Simulation summary

PBEsol run on CoFe2NiPt2 (space group P4mm) finished: density of states N(E) averaged over approximately EF ± 0.4 eV = 1.019 states/eV per atom, electron spin polarization in an energy window around EF = -55.79 %, largest local spin magnetic moment μ_spin = 2.853 μB